formula & symmetry & system & method & result \\
\hline
FrRb2TaTe4 & #121 & - & PET-MAD-S 1.6 (machine-learned potential) & lowest Γ-point phonon frequency excluding acoustic modes (imaginary reported as negative) 27.67 cm-1 \\
Pt2Ni3B2 & #12 & under an applied pressure of 1.5 GPa & DFT (r2SCAN) & lattice constant a 8.005 angstrom; lattice constant b 3.019 angstrom; unit cell dimension c 6.534 angstrom; density 13.38 g/cm3; average nearest-neighbor distance 2.093 angstrom; min. Pt–1NN distance 2.217 angstrom \\